HSE06 on r2SCAN geometries run on amorphous InGaZnO4 of low density (4.75 g/cm³), O atom (bonded to 2 In and 1 Ga; 3.40 Å from the defect) at an O vacancy (charge 0; the missing O was bonded to 2 In and 1 Zn; nearest metals Zn at 1.6 Å, In at 1.9 Å, In at 2.5 Å, Ga at 3.0 Å and Ga at 3.5 Å) (remark: such values missed their lab check; a learned potential made the glass) finished: quadrupole coupling C_Q of ¹⁷O = -5.29 MHz
DFT (r2SCAN) run on amorphous oxide with a metal composition of In:Ga:Zn = 3:1:1, O atom (bonded to 3 In and 1 Zn; 3.45 Å from the defect) at an O vacancy holding two H (charge +2; as one H on metal and a hydroxyl; the missing O was bonded to 2 In and 2 Zn; nearest metals In at 2.0 Å, Zn at 2.2 Å, In at 2.4 Å, Zn at 2.7 Å and Zn at 3.1 Å) (remark: such values missed their lab check; a learned potential made the glass) finished: quadrupole coupling C_Q of ¹⁷O = 1.74 MHz, field-gradient asymmetry η = 0.74